Computed values

Zn9Mn3(PO4)8 (#2) was studied in r2SCAN+U, where its O 2p electron count per atom (filled states) equals 5.2 and its occupied O 2p band center relative to the valence band maximum equals -4.19 eV.